Computed values

Crystal	Space group	Functional	Resistivity at 300 K [μΩ cm]
HfTaRe₂	Fm3̄m	r2SCAN	6
ScBeC	P6̄m2	r2SCAN	14
SrPdSb	P-6m2	r2SCAN	21
MgIr₂Ga	Fm3̄m	PBEsol	3
TaPt2	Immm	PBEsol	12
Zr₃In	I4/mmm	r2SCAN	42
TiGa₃	I4/mmm	r2SCAN	13
CaCuGa	Imm2	r2SCAN	24
CuS	P3̄m1	PBEsol	30
Ta₂WMo	Fm3̄m	r2SCAN	6
LiMgIrZn	F4̄3m	r2SCAN	6
Hf₂PTe	P6₃/mmc	r2SCAN	29